First-principles data

Compound, Space group, Case, Functional, Lattice constant a [Å], Lattice constant c [Å]
MgZnO2, P4/mmm, under -0.75% of biaxial strain in the (001) plane, GGA-PBEsol, 2.981, 4.263